DFT results

* the reaction Rh(CH2CHCH2)(CO)2* → Rh(CH2CHCH)(CO)2* + H* on Si-terminated MnP-type RhSi(011) (axes b < a < c) precovered with 12.6 Si per nm², 1.58 nm² cell: r²SCAN+rVV10//rev-vdW-DF2 (remark: the same calculation in rev-vdW-DF2 missed its lab check on clean surfaces' barriers; the surface itself rearranges; the search may have missed a lower arrangement of the layer; it binds differently on the clean surface) energy of the transition state less that on the clean surface, both relative to the gas 0.70 eV
* Ge(001)-(2×1)-H surface, reaction GaCH3(g) + H* → GaH(CH3)* (insertion in a surface bond) at a surface Ge atom, 2.56 nm² slab cell: r²SCAN+rVV10 Ga-Ge distance at the transition state (a bond that the reaction forms) 2.96 Å, Ga-H distance at the transition state (a bond that the reaction forms) 1.64 Å, Ge-H distance at the transition state (a bond that the reaction breaks) 1.96 Å, lower bound on the transition state's imaginary frequency 484 cm-1